Compound, Space group, Case, Method, Remark, Result
Ru2IrCo2, Cm, -, hybrid DFT (HSE06), -, density of states within about 0.4 eV of the Fermi level 0.550 states/eV per atom; spin polarisation near the Fermi level -10.55 %; largest spin moment on one atom 2.217 μB
Co₂MnGe, Fm3̄m, "Zn_{Mn}, 1-in-8 replacement", DFT (PBEsol), -, density of states within about 0.4 eV of the Fermi level 0.461 states/eV per atom; spin polarisation near the Fermi level 49.61 %; net spin moment of the cell 35.04 μB; largest spin moment on one atom 2.893 μB
TiTaW6, P4/mmm, "Bi substituting for Ta, 1 in 4", rVV10, -, density of states within about 0.4 eV of the Fermi level 0.612 states/eV per atom
MgCaSb, I4/mmm, -, DFT (PBEsol), -, density of states within about 0.4 eV of the Fermi level 0.224 states/eV per atom
GaZnNi, P4₂/mmc, -, DFT (LDA), -, density of states within about 0.4 eV of the Fermi level 0.378 states/eV per atom
V₂Nb, Fd3̄m, "W_{Nb}, 1-in-8 replacement", DFT (PBEsol), -, density of states within about 0.4 eV of the Fermi level 1.179 states/eV per atom
SnHf₂Sb₃, P4̄m2, "neutral V_{Sb} (5-fold site), 24-site supercell", DFT (r2SCAN), -, density of states within about 0.4 eV of the Fermi level 0.333 states/eV per atom
Co3Cu2, Cm, "Au substituting for Cu (next to 10 Co and 2 Cu), 1 in 12", optB88-vdW, -, density of states within about 0.4 eV of the Fermi level 1.083 states/eV per atom; spin polarisation near the Fermi level -65.61 %; net spin moment of the cell 28.22 μB; largest spin moment on one atom 1.595 μB
RuCo4Cu9, P-6m2, "Ag substituting for Cu (site 4 of 5), 11.1% Ag", PBEsol+SOC, -, "density of states within about 0.4 eV of the Fermi level 0.865 states/eV per atom; net spin moment of the cell 6.219 μB; largest spin moment on one atom 1.607 μB; largest orbital moment on one atom, in size 0.073 μB"
Sn₃Si₅C₆Ge₂, P1, -, SOGGA, -, density of states within about 0.4 eV of the Fermi level 0.137 states/eV per atom
Ru9Zn7Sb8, Fm-3m, "Sn substituting for Sb (4-fold site), 1 in 8", HISS, -, density of states within about 0.4 eV of the Fermi level 0.428 states/eV per atom
Hf₅Si₃, P6₃/mcm, "Ge_{Si}, 1-in-18 replacement", DFT (PBEsol), -, density of states within about 0.4 eV of the Fermi level 0.484 states/eV per atom
Sc₂AsSb, C2/m, -, WC, -, density of states within about 0.4 eV of the Fermi level 0.222 states/eV per atom
epsilon-Ti₂N, -, "Ce_{Ti}, dopant: Ce, 6.25%", PBEsol+SOC, -, density of states within about 0.4 eV of the Fermi level 0.706 states/eV per atom
Ag₅Pt₅Sr₂, Pmmm, "Au_{Pt} (next to 5 Ag and 3 Pt), 1-in-10 replacement", DFT (r2SCAN), -, density of states within about 0.4 eV of the Fermi level 0.334 states/eV per atom
La₂BaSe₃, P3̄m1, "neutral La_{Ba}, 24-site supercell", DFT (PBEsol), -, density of states within about 0.4 eV of the Fermi level 0.541 states/eV per atom
RhIr₄La₂Ge₃, C222, -, hybrid DFT (HSE06), -, density of states within about 0.4 eV of the Fermi level 0.406 states/eV per atom
Ti8Al7Ge, Fmmm, middle pair, DFT (r2SCAN), -, density of states within about 0.4 eV of the Fermi level 0.742 states/eV per atom; interaction energy of the pair (negative for attraction) 0.048 eV
AlTa₂C MAX phase, -, "Mn_{Al}, dopant: Mn, 25%", SOGGA, -, density of states within about 0.4 eV of the Fermi level 0.376 states/eV per atom
Tl₂CuAgCl₆, I4/mmm, -, DFT (PBEsol), -, density of states within about 0.4 eV of the Fermi level 0.244 states/eV per atom
NbTa₄CN₄, P3m1, "neutral Ta_{Nb}, 40-site supercell", OFR2, -, density of states within about 0.4 eV of the Fermi level 0.319 states/eV per atom
Zn₆Ag₆Sr, C2/m, "Al_{Zn} (site 1 of 2), 1-in-12 replacement", HISS, -, density of states within about 0.4 eV of the Fermi level 0.262 states/eV per atom
ZnIrY, P31m, "neutral Yᵢ, 27-site supercell", HISS, doubtful: a label or description may not fit the structure that was computed, density of states within about 0.4 eV of the Fermi level 0.426 states/eV per atom
Ni₂ZrSi₂, I4/mmm, -, MS-PBEl, -, density of states within about 0.4 eV of the Fermi level 0.589 states/eV per atom